| Crystal | Space group | System | Functional | Surface energy [J/m2] |
|---|---|---|---|---|
| L12 Ni3Sn | No. 221 | (111) surface, 4.2 Å thick layer | r2SCAN | 1.49 |
| RhZnSn | No. 216 | (110) surface, 8.6 Å thick layer | PBEsol | 1.14 |